Simulation summary

Compound	Theory	Nearest-neighbor distance from adsorbate Ru to surface Ru [Å]	d_min(C–Ru), adsorbate C to surface Ru [Å]	d_min(O–Ru), adsorbate O to surface Ru [Å]	d(Ru–C) in the adsorbate [Å]	Longest C–O bond in the adsorbed species [Å]	d(Ru–O) in the adsorbate [Å]
Ru(CO)2/Ru(0001) adsorption system	rev-vdW-DF2	2.49	2.01	2.26	1.91	1.27	2.13